Simulation summary

At the WC level, the (100) surface of NaLi2CrO4 (I-42m) (5.0 Å film) shows a conduction band minimum below the vacuum level of 3.57 eV.

At the DFT (PBEsol) level, tetragonal VZrSb (I4/mmm, no. 139) shows a mean atomic volume of 19.0 Å^3/atom.

At the r2SCAN0 level, Te_{Cu} in chalcopyrite CuBSe2 (1 in 10) (remark: doubtful) shows a computed largest eigenvalue gap in the neighborhood of the Fermi level of 1.836 eV.

At the BEEF-vdW level, orthorhombic Zn6MnMg (Amm2, no. 38) shows a net magnetic moment μ of 0.34 Bohr magnetons per atom.